[MACE-MPA-0 (machine-learned potential)] Ag2GaGeO6Y (C2, monoclinic): average volume per atom = 14.8 A^3/atom
[LDA] Mn4Fe2PtNi3 (P4mm): N(E) within ~0.2 eV of EF = 1.231 states/eV per atom, spin polarisation in the vicinity of the Fermi level = 43.45 %, largest on-site spin moment = 2.958 Bohr magnetons
[SevenNet-l3i5 (machine-learned potential)] Fe5NiSi2 (P-4m2, tetragonal) (remark: without LO-TO splitting): highest optical phonon frequency at Γ = 330 cm^-1
[r²SCAN] Ba2LiNaNb4O12 (I4/mmm, tetragonal), under 3 GPa: average volume per atom = 12.7 A^3/atom
[MACE-MPA-0 (machine-learned potential)] AgMn2Se4Sn (I-42m, tetragonal) (remark: without LO-TO splitting): highest optical phonon frequency at Γ = 184 cm^-1
[SevenNet-0+D3(BJ) (machine-learned potential)] krypton (P6_3/mmc, hexagonal), uniaxial strain ε = +2% along [1-100] (remark: without LO-TO splitting): highest optical phonon frequency at Γ = 45 cm^-1
[HSE06] ordered Ti0.75Zr0.25C (Cmmm, orthorhombic): N(E) within ~0.2 eV of EF = 0.095 states/eV per atom
[HSE06+D3] BiBrPo (P3m1, trigonal), uniaxial strain ε = +1% along [11-20]: theoretical direct band gap = 1.217 eV, median ħω of optical transitions = 3.862 eV, energy difference ΔE with respect to the unstrained lattice = -0.350 meV/atom, σ_uniaxial (tensile > 0) = 0.402 GPa
[r²SCAN] C2Hf3S2Ti (P-3m1, trigonal), (0001)-plane biaxial strain: -1.2%: average volume per atom = 14.0 A^3/atom
[PBEsol] CuIn2Sn (Fm-3m, cubic), under 4 GPa: N(E) within ~0.2 eV of EF = 0.513 states/eV per atom
[HSE06] Pb2SbSeTe2 (Pm, monoclinic) (remark: doubtful: it includes the strain energy of another functional's geometry): formation energy per atom = -0.17 eV/atom
[r²SCAN] CoCu3 (Cmcm, orthorhombic), collinear uudd ordering (remark: doubtful): relative energy vs. the run started with all spins parallel = 103.8 meV per Co atom
[r²SCAN] Al3MgSr (I-4m2, tetragonal): elastic constant C33 = 117.9 GPa, elastic constant C44 = 49.28 GPa, Poisson's ratio (Voigt–Reuss–Hill average) = 0.186, longitudinal sound velocity vl (polycrystalline) = 6.261 km s⁻¹, polycrystalline transverse sound velocity = 3.888 km s⁻¹, Debye temperature from elastic wave velocities = 445.4 K
[SevenNet-0 (machine-learned potential)] CGa3Nb5 (P6_3/mcm, hexagonal): formation energy per atom = -0.45 eV/atom
[PBEsol+SOC] Co2FeNi3 (P4/mmm, tetragonal): N(E) within ~0.2 eV of EF = 1.018 states/eV per atom, largest on-site spin moment = 2.484 Bohr magnetons, magnitude of the largest atomic orbital magnetic moment = 0.079 Bohr magnetons
[BEEF-vdW] Al5Lu6Zn (Cmmm, orthorhombic): N(E) within ~0.4 eV of EF = 0.473 states/eV per atom